First-principles data

Compound  Symmetry  Method  Result
K2CdO2  Pbcn, No. 60  r2SCAN+rVV10  incompressibility 49 GPa
ordered Rb0.5K0.5O  Pmmn, No. 59  r2SCAN  density ρ 3.17 g/cm³; E_compound − E_competing phases 4 meV/atom; E_coh 2.97 eV atom⁻¹
CsAgHgSe2  Cmme, No. 67  r2SCAN+rVV10  density ρ 6.96 g/cm³; E_compound − E_competing phases 24 meV/atom; E_coh 2.66 eV atom⁻¹
ordered YSe0.5S0.5  R-3m, No. 166  PBE  incompressibility 83 GPa